Simulation summary

Q: What does TASK give for S on Si's site near the interface of pseudomorphic Si0.75Ge0.25 on Si(001) (2.1 Å deep on the Si side of interface 1, 4 Si bonds at the site) (remark: one site in one model; the same calculation in HSE06 missed its lab check)?
A: The ε(+2/+1) − E$_{VBM}$, Si$_{0.75}$Ge$_{0.25}$ is 0.01 eV and the ε(+1/0) − E$_{VBM}$, Si$_{0.75}$Ge$_{0.25}$ is 0.61 eV.

Task: estimate the TASK result for Pt on Si's site with added H near the HfO$_{2}$/SiO$_{2}$/Si$_{0.75}$Ge$_{0.25}$(001) interface, with Si$_{0.75}$Ge$_{0.25}$ strained to Si (3.1 Å beneath interface 1 in Si$_{0.75}$Ge$_{0.25}$, upper (001) Si$_{0.75}$Ge$_{0.25}$–SiO$_{2}$ interface) (remark: one site in one model; one charge is only metastable; not checked against measurements).
Answer: ε(+1/0) − E$_{VBM}$, Si$_{0.75}$Ge$_{0.25}$ -0.13 eV and ε(-1/-2) − E$_{VBM}$, Si$_{0.75}$Ge$_{0.25}$ 1.16 eV

Task: estimate the HISS result for a Si vacancy near the interface of nitrided SiO2 on Si0.75Ge0.25(110) strained to Si (Si$_{0.75}$Ge$_{0.25}$ side of interface 1, d = 2.7 Å, NN = 2 Ge + 2 Si) (remark: one site in one model; a nearby site is lower; a lower state of another sort isn't counted; the defect moves or rebonds away from this site; includes a wider rearrangement of the stack; its rebonding leaves an atom further out short of a bond; not converged with the cell's size; the same calculation in HSE06 missed its lab check).
Answer: ε(+1/0) − E$_{VBM}$, Si$_{0.75}$Ge$_{0.25}$ 0.39 eV